DFT-PBEsol gives Mo4Ge3Si5 (P4/nmm) (compare: mixture) a volume V from the PBE functional revised for solids (PBEsol) of 13.85 Å³/atom and an E_form at the PBEsol level of -0.458 eV per atom.

DFT-PBEsol predicts that Sr2MnGe3(PO4)6 (P-1) (compare: mixture) has a volume V from the PBE functional revised for solids (PBEsol) of 12.12 Å³/atom, an E_form at the PBEsol level of -2.254 eV per atom and a maximum local magnetic moment (PBEsol) of 4.11 Bohr magnetons.

DFT-PBEsol predicts that Hf2GeSi3 (Pmmn) (compare: mixture) has a volume V from the PBE functional revised for solids (PBEsol) of 16.26 Å³/atom and an E_form at the PBEsol level of -0.635 eV per atom.

DFT-PBEsol predicts that NbV3O10 (P2_1) (compare: mixture) has a volume V from the PBE functional revised for solids (PBEsol) of 15.51 Å³/atom and an E_form at the PBEsol level of -2.431 eV per atom.

DFT-PBEsol predicts that CaHf7S12 (C2/m) (compare: mixture) has a volume V from the PBE functional revised for solids (PBEsol) of 20.65 Å³/atom and an E_form at the PBEsol level of -1.671 eV per atom.

DFT-PBEsol gives Hf4TlGaPbN2 (Pmn2_1) (compare: mixture) a volume V from the PBE functional revised for solids (PBEsol) of 17.34 Å³/atom and an E_form at the PBEsol level of -0.953 eV per atom.

DFT-PBEsol predicts that Y5Cu4Sb3 (P-3m1) (compare: mixture) has a volume V from the PBE functional revised for solids (PBEsol) of 23.09 Å³/atom and an E_form at the PBEsol level of -0.680 eV per atom.

DFT-PBEsol gives Lu2Hf2N (P-3m1) (compare: mixture) a volume V from the PBE functional revised for solids (PBEsol) of 19.51 Å³/atom, an E_form at the PBEsol level of -0.707 eV per atom and a maximum local magnetic moment (PBEsol) of 0.00 Bohr magnetons.